Task: estimate the DFT-PBE result for CoCuAl2 in Fm-3m.
Answer: DOS within ~0.2 eV of EF 0.538 states/eV per atom and average Fermi velocity 5.348 10⁵ m/s